Simulation summary

compound	symmetry	method	result
Rb2HgGeO4	I-4, No. 82	r²SCAN	size of the O NMR quadrupolar coupling CQ 6.10 MHz; highest nuclear quadrupole resonance frequency of oxygen 1.77 MHz
MgNiAs	P4/nmm, No. 129	r²SCAN	size of the Ni NMR quadrupolar coupling CQ 7.87 MHz; highest nuclear quadrupole resonance frequency of nickel 3.94 MHz; arsenic electric field gradient (Vzz) -6.34 ×10²¹ V/m²; As-site field-gradient asymmetry parameter 0.00; size of the As NMR quadrupolar coupling CQ 47.7 MHz; highest nuclear quadrupole resonance frequency of arsenic 23.8 MHz
NaSrLaH6	P3, No. 143	r²SCAN	size of the Sr NMR quadrupolar coupling CQ 4.26 MHz; highest nuclear quadrupole resonance frequency of strontium 0.710 MHz; lanthanum electric field gradient (Vzz) -9.44 ×10²¹ V/m²; La-site field-gradient asymmetry parameter 0.00; size of the La NMR quadrupolar coupling CQ 47.0 MHz; highest nuclear quadrupole resonance frequency of lanthanum 10.1 MHz
MgSc2Ta3N6	C2/m	r²SCAN	size of the Sc NMR quadrupolar coupling CQ 2.86 MHz; highest nuclear quadrupole resonance frequency of scandium 0.606 MHz
ZrCo2SiB	I4mm, No. 107	r²SCAN	size of the B NMR quadrupolar coupling CQ 0.426 MHz; highest nuclear quadrupole resonance frequency of boron 0.213 MHz
SrCa2LaSe4	P2/m, No. 10	r²SCAN+rVV10	size of the La NMR quadrupolar coupling CQ 6.57 MHz; highest nuclear quadrupole resonance frequency of lanthanum 1.40 MHz
Hf2MnPt9	P4/mmm	r²SCAN	size of the Mn NMR quadrupolar coupling CQ 3.61 MHz; highest nuclear quadrupole resonance frequency of manganese 1.08 MHz
MgMn3Ru3As4	P-6m2, No. 187	r²SCAN	size of the Mn NMR quadrupolar coupling CQ 28.6 MHz; highest nuclear quadrupole resonance frequency of manganese 8.53 MHz; ruthenium electric field gradient (Vzz) 4.77 ×10²¹ V/m²; Ru-site field-gradient asymmetry parameter 0.95; size of the Ru NMR quadrupolar coupling CQ 53.1 MHz; highest nuclear quadrupole resonance frequency of ruthenium 14.2 MHz
MgMn4GaC2	P-6m2, No. 187	r²SCAN	size of the Ga NMR quadrupolar coupling CQ 40.9 MHz; highest nuclear quadrupole resonance frequency of gallium 20.5 MHz; carbon electric field gradient (Vzz) 0.47 ×10²¹ V/m²; C-site field-gradient asymmetry parameter 0.00
NdRuGe	P4/nmm, No. 129	r²SCAN	size of the Ge NMR quadrupolar coupling CQ 4.08 MHz; highest nuclear quadrupole resonance frequency of germanium 0.680 MHz
CuNiTe3	Cmc21, No. 36	r²SCAN	size of the Ni NMR quadrupolar coupling CQ 5.76 MHz; highest nuclear quadrupole resonance frequency of nickel 2.97 MHz
Sc2Hf2Zr	R-3m, No. 166	r²SCAN	size of the Hf NMR quadrupolar coupling CQ 594 MHz; highest nuclear quadrupole resonance frequency of hafnium 127 MHz; zirconium electric field gradient (Vzz) 0.05 ×10²¹ V/m²; Zr-site field-gradient asymmetry parameter 0.00; size of the Zr NMR quadrupolar coupling CQ 0.206 MHz; highest nuclear quadrupole resonance frequency of zirconium 0.062 MHz
Ca2Pd4InGe3	P-4m2, No. 115	r²SCAN	size of the In NMR quadrupolar coupling CQ 153 MHz; highest nuclear quadrupole resonance frequency of indium 25.4 MHz
Ag3NbBr2Cl6	C2/m	r²SCAN+rVV10	size of the Br NMR quadrupolar coupling CQ 154 MHz; highest nuclear quadrupole resonance frequency of bromine 83.2 MHz
Ba5CaMg3	P63/mcm, No. 193	r²SCAN	size of the Mg NMR quadrupolar coupling CQ 2.02 MHz; highest nuclear quadrupole resonance frequency of magnesium 0.600 MHz
Mg3Ni2Si	Fd-3m, No. 227	r²SCAN	size of the Ni NMR quadrupolar coupling CQ 13.7 MHz; highest nuclear quadrupole resonance frequency of nickel 6.87 MHz; silicon electric field gradient (Vzz) -3.47 ×10²¹ V/m²; Si-site field-gradient asymmetry parameter 0.00
C18H13NO	C2/c	r²SCAN+rVV10	size of the N NMR quadrupolar coupling CQ 5.50 MHz; highest nuclear quadrupole resonance frequency of nitrogen 4.14 MHz
C11H16BrN	P21	r²SCAN+rVV10	size of the Br NMR quadrupolar coupling CQ 46.2 MHz; highest nuclear quadrupole resonance frequency of bromine 23.3 MHz
CaGd4ON4	I4/m	r²SCAN	size of the Gd NMR quadrupolar coupling CQ 360 MHz; highest nuclear quadrupole resonance frequency of gadolinium 184 MHz; oxygen electric field gradient (Vzz) -0.21 ×10²¹ V/m²; O-site field-gradient asymmetry parameter 0.00; size of the O NMR quadrupolar coupling CQ 0.129 MHz; highest nuclear quadrupole resonance frequency of oxygen 0.039 MHz
Fr2AgAmBr6	Fm-3m, No. 225	r²SCAN+rVV10	size of the Br NMR quadrupolar coupling CQ 101 MHz; highest nuclear quadrupole resonance frequency of bromine 50.3 MHz
EuRuGa	P4/nmm, No. 129	r²SCAN	size of the Ru NMR quadrupolar coupling CQ 96.6 MHz; highest nuclear quadrupole resonance frequency of ruthenium 29.0 MHz; gallium electric field gradient (Vzz) 6.36 ×10²¹ V/m²; Ga-site field-gradient asymmetry parameter 0.00; size of the Ga NMR quadrupolar coupling CQ 26.3 MHz; highest nuclear quadrupole resonance frequency of gallium 13.1 MHz
AlCrV2O6	R3, No. 146	r²SCAN+U	size of the Cr NMR quadrupolar coupling CQ 1.04 MHz; highest nuclear quadrupole resonance frequency of chromium 0.522 MHz
Ti4NiZn	P4/mmm, No. 123	r²SCAN	size of the Zn NMR quadrupolar coupling CQ 4.93 MHz; highest nuclear quadrupole resonance frequency of zinc 1.48 MHz
Hf4MnCuP2	Pm	r²SCAN	size of the Cu NMR quadrupolar coupling CQ 19.9 MHz; highest nuclear quadrupole resonance frequency of copper 11.3 MHz
Sc2ZrPd4Si4	Immm	r²SCAN	size of the Zr NMR quadrupolar coupling CQ 12.0 MHz; highest nuclear quadrupole resonance frequency of zirconium 3.48 MHz; palladium electric field gradient (Vzz) -3.91 ×10²¹ V/m²; Pd-site field-gradient asymmetry parameter 0.26; size of the Pd NMR quadrupolar coupling CQ 62.5 MHz; highest nuclear quadrupole resonance frequency of palladium 18.5 MHz
Rb3K2NaBr6	C2/m, No. 12	r²SCAN+rVV10	size of the Na NMR quadrupolar coupling CQ 0.154 MHz; highest nuclear quadrupole resonance frequency of sodium 0.081 MHz
CsBiZn2Br8	R-3, No. 148	r²SCAN+rVV10	size of the Bi NMR quadrupolar coupling CQ 2.88 MHz; highest nuclear quadrupole resonance frequency of bismuth 0.480 MHz; zinc electric field gradient (Vzz) -4.47 ×10²¹ V/m²; Zn-site field-gradient asymmetry parameter 0.00; size of the Zn NMR quadrupolar coupling CQ 13.2 MHz; highest nuclear quadrupole resonance frequency of zinc 3.96 MHz
PtScTaO6	P42nm	r²SCAN	size of the Ta NMR quadrupolar coupling CQ 963 MHz; highest nuclear quadrupole resonance frequency of tantalum 185 MHz
SrBePaN3	P21/m	r²SCAN	size of the Be NMR quadrupolar coupling CQ 0.883 MHz; highest nuclear quadrupole resonance frequency of beryllium 0.442 MHz; protactinium electric field gradient (Vzz) 73.3 ×10²¹ V/m²; Pa-site field-gradient asymmetry parameter 0.39
Ca2Au9Bi	R-3m, No. 166	r²SCAN	size of the Bi NMR quadrupolar coupling CQ 530 MHz; highest nuclear quadrupole resonance frequency of bismuth 88.3 MHz
MnNb3S6	P6322, No. 182	r²SCAN	size of the S NMR quadrupolar coupling CQ 4.93 MHz; highest nuclear quadrupole resonance frequency of sulfur 2.67 MHz
Ti8NbBi2	C2/m, No. 12	r²SCAN	size of the Bi NMR quadrupolar coupling CQ 56.7 MHz; highest nuclear quadrupole resonance frequency of bismuth 9.20 MHz